Simulation summary

Q: What does DFT (LDA) give for the (110) facet of Al₂Ru (I4/mmm, no. 139) (8.9 Å thick layer) (remark: doubtful: it includes the strain energy of another functional's geometry)?
A: The surface energy is 2.18 J/m2.

Task: estimate the PET-OMAD-S (machine-learned potential) result for the (001) facet of MoSi2-type AlAu₂ (I4/mmm, no. 139) (13.1 Å thick layer).
Answer: surface energy 1.44 J/m2

Q: What does B3LYP give for GeSi2 (P3m1)?
A: The calculated widest gap near the Fermi level is 1.867 eV and the calculated gap between filled and empty levels is 1.867 eV.

Task: estimate the DFT (PBE) result for ordered Li₀.₅Na₁.₅O (Ibam, no. 72).
Answer: energy of formation -1.12 eV/atom

Task: estimate the PET-OMat-S (machine-learned potential) result for Cl₃GeI₃InTl (R3m, no. 160).
Answer: volume 37.5 Å³/atom

Task: estimate the SevenNet-l3i5 (machine-learned potential) result for the Geᵢ⁰ defect in wurtzite-derived magnesium germanium nitride (32-atom host supercell, chemical potentials taken from the elemental phases).
Answer: defect formation energy 6.57 eV

Q: What does PET-MAD-S 1.6 (machine-learned potential) give for Al₂GaIn₂P₅ (R3m, no. 160)?
A: The energy of formation is -0.52 eV/atom.

Task: estimate the DFT (PBEsol) result for the Bi_Si defect in cubic strontium disilicide (on 1 of 16 sublattice sites).
Answer: substitution energy 0.84 eV

Task: estimate the MACE-MPA-0 (machine-learned potential) result for NbWGeSi3 (Amm2).
Answer: volume 14.3 Å³/atom

Q: What does PET-OMAD-S (machine-learned potential) give for PdSSe (P2₁/c, no. 14)?
A: The shear modulus (Hill average) is 19.50 GPa and the Young's modulus (Hill average) is 49.56 GPa.

Task: estimate the DFT (r2SCAN) result for the (110) surface of ScAlN2 (P4/mmm) (6.4 Å film).
Answer: surface energy 1.16 J/m2

Q: What does DFT (PBE) give for Hf2TiSnO8 (P2)?
A: The energy of mixing from HfTiO4 and HfSnO4 in the P2/c structure is 9.739 meV/atom.

Q: What does DFT (PBE) give for the Cl_O defect (6-fold site) in HfO₆RuSr₂ (I4/m, no. 87) (8.33% Cl doping)?
A: The lattice constant a is 5.742 Å, the lattice constant c is 8.426 Å, the mean distance from the doped site to its 2 nearest neighbours is 2.390 Å and the change in volume per atom is 5.689 %.

Task: estimate the DFT (PBE) result for the (010) facet of PdSi₆Sr₂Zn (Cm, no. 8) (6.6 Å thick layer).
Answer: work function 3.71 eV

Q: What does DFT (PBE) give for the (11-20) surface of AuCuI2 (P3m1) (8.9 Å film)?
A: The mean distance to the nearest neighbour is 2.551 Å, the distance between the film's outermost nuclei is 8.251 Å and the shortest distance between two atoms is 2.501 Å.

Task: estimate the DFT (PBEsol) result for HfTi2 (C2/m).
Answer: shortest distance between two atoms 2.852 Å